{"formula": "4L GaSe (AbbA/CaaC/AbbA/BccB)", "case": "site order: bottom to top, uppercase = anion", "xc": "DFT-LDA", "remark": "not checked against measurements", "site-averaged electrostatic potential difference φ_2 − φ_1 (layers indexed bottom to top) [mV]": 43.2, "site-averaged electrostatic potential difference φ_3 − φ_2 (layers indexed bottom to top) [mV]": -32.2, "site-averaged electrostatic potential difference φ_4 − φ_3 (layers indexed bottom to top) [mV]": -41.3}